Simulation summary

am-InGaZnO4, H atom (neighbours Ga at 1.62 Å (which has 5 O), In at 1.81 Å (4 O); nearest O at 2.25 and 2.32 Å) at an O vacancy with one H 3.5 Å away (charge -1; as H on metal; the missing O was bonded to 3 In and 1 Ga; the metals nearest to the vacant site are In at 1.6 Å, In at 1.8 Å, In at 2.2 Å, Zn at 3.5 Å and Ga at 3.6 Å) by LAK on r2SCAN geometries (remark: such values missed their lab check, which had only other elements; a learned potential made the glass; metals trap two of the electrons, and in HSE06 such forms are almost never as stable as charge +1) -> quadrupole coupling C_Q of ²H 0.105 MHz, field-gradient asymmetry η 0.15